Computed values

At the r2SCAN ΔSCF on r2SCAN+rVV10 geometries level, a surface Si atom (bonded to 3 Si, and to Br and Ti of the adsorbate; 0.6 Å below the adsorbate-free surface's top heavy atom; one of 2 alike) beside reacted TiBr4 (split into Br3Ti (on Si) and Br (on Si)) on bare Si(100) in the p(2×2) buckled-dimer reconstruction (coverage 0.85 per nm²) (remark: its lab check passed, but had no case like this; other products may be lower) shows a core-level Si 2p3/2 binding energy (from the vacuum level of the adsorbate-free surface, calibrated to one measured line) of 105.03 eV, a core-level Si 2p3/2 binding-energy shift (relative to the substrate's own line) of 0.79 eV, an initial-state part of the Si 2p3/2 shift (relative to the substrate's own line) of 0.73 eV and a final-state (screening) part of the Si 2p3/2 shift (relative to the substrate's own line) of 0.06 eV. At the PBEsol ΔSCF on r2SCAN+rVV10 geometries level, a Si atom (in C5H13OSi; bonded to O and 2 C, and to O of the surface) of the adsorbed product of the step O-SiMe2(NMe2)* + iPrOH → O-SiMe2(OiPr)* + HNMe2 (earlier: SiMe2(NMe2)2 binds at O-H and loses NMe2 as HNMe2) on α-cristobalite SiO2(101) with 4.9 single silanols per nm² (coverage 0.61 per nm²) (remark: its lab check passed, but had no case like this; the product may have lower forms) shows a core-level Si 2p3/2 binding energy (from the vacuum level of the adsorbate-free surface, calibrated to one measured line) of 107.46 eV and a core-level Si 2p3/2 binding-energy shift (relative to the substrate's own line) of -0.94 eV.